{"formula": "hexagonal NiGaO3", "sg": "P63/mmc", "xc": "r²SCAN", "magnetic moment per atom [μB per atom]": 0.20}
{"formula": "Fe3CoPt2", "sg": "P2/m", "case": "-3.6% biaxial strain in the (010) plane, other dimensions held", "xc": "TM", "magnetic moment per atom [μB per atom]": 1.79}
{"formula": "tetragonal NaMoIn2F6", "sg": "I4/mmm", "xc": "DFT-LDA", "magnetic moment per atom [μB per atom]": 0.30}
{"formula": "cubic TaRuCoGa", "sg": "P-43m", "xc": "HSE", "magnetic moment per atom [μB per atom]": 0.25}
{"formula": "FeS", "sg": "P-6m2", "case": "at 3 GPa", "xc": "DFT-LDA", "remark": "not the ground state", "magnetic moment per atom [μB per atom]": 0.86}
{"formula": "hexagonal IrNi5", "sg": "P-62m", "case": "biaxially strained by +1.5% in the (0001) plane", "xc": "HSE", "magnetic moment per atom [μB per atom]": 0.80}
{"formula": "triclinic ZnCdMnNbO6", "sg": "P1", "case": "AFM stacking of FM (010) layers", "xc": "r²SCAN+rVV10", "magnetic moment per atom [μB per atom]": 0.00}
{"formula": "Co4ZnSi3", "sg": "R3", "case": "-2.4% biaxial strain in the (0001) plane", "xc": "OFR2", "magnetic moment per atom [μB per atom]": 0.25}
{"formula": "monoclinic CsCrSb2S7", "sg": "C2", "xc": "HISS", "magnetic moment per atom [μB per atom]": 0.27}
{"formula": "trigonal Na2MnF6", "sg": "P-31m", "xc": "MGGAC", "magnetic moment per atom [μB per atom]": 0.33}
{"formula": "triclinic C32H22CuN8O4S4", "sg": "P1", "case": "at a pressure of 2 GPa", "xc": "HSE06+D3(BJ)", "remark": "doubtful: the cell isn't fully relaxed", "magnetic moment per atom [μB per atom]": 0.01}
{"formula": "orthorhombic Mn5Co6Si", "sg": "Immm", "case": "under biaxial strain of +4.5% in the (001) plane, other dimensions fixed", "xc": "r²SCAN", "magnetic moment per atom [μB per atom]": 1.76}
{"formula": "D019 WCo3", "case": "biaxially strained by +2.4% in the (0001) plane", "xc": "optB86b-vdW", "magnetic moment per atom [μB per atom]": 0.18}
{"formula": "tetragonal Mo2Ag2NiAl3", "sg": "P4mm", "xc": "PBEsol+SOC", "magnetic moment per atom [μB per atom]": 0.14}
{"formula": "rhombohedral Na2Mn3Cl8", "sg": "R-3m", "case": "120° spin structure", "xc": "GGA-PBEsol", "magnetic moment per atom [μB per atom]": 0.00}
{"formula": "tetragonal BaLaMn2S5", "sg": "P4/mmm", "case": "biaxially strained by -1.5% in the (001) plane", "xc": "HSE", "magnetic moment per atom [μB per atom]": 1.00}
{"formula": "tetragonal Mn5Pb2Al", "sg": "I4/mmm", "xc": "HSE", "remark": "doubtful: it relaxed to a cell whose proportions differ from the given one's by over 8%", "magnetic moment per atom [μB per atom]": 2.67}
{"formula": "D019 MoCo3", "sg": "P63/mmc", "xc": "r²SCAN", "magnetic moment per atom [μB per atom]": 0.44}
{"formula": "Sc3Ag3VSe8", "sg": "R-3m", "xc": "HSE", "magnetic moment per atom [μB per atom]": 0.12}
{"formula": "trigonal Sr2CoZnO2Te2", "sg": "P3m1", "xc": "r²SCAN+rVV10", "magnetic moment per atom [μB per atom]": 0.38}
{"formula": "trigonal H2Mn2O3", "sg": "P-3m1", "case": "keeping the H2Zn2O3 lattice", "xc": "rev-vdW-DF2+SOC", "magnetic moment per atom [μB per atom]": 1.38}
{"formula": "hexagonal Fe4SnC2Se", "sg": "P-6m2", "xc": "r²SCAN", "magnetic moment per atom [μB per atom]": 0.77}
{"formula": "monoclinic Na2FeGeS4", "sg": "C2", "case": "uud state", "xc": "r²SCAN", "magnetic moment per atom [μB per atom]": 0.17}
{"formula": "hexagonal Fe6GaSi", "sg": "P-6m2", "xc": "r²SCAN", "magnetic moment per atom [μB per atom]": 1.84}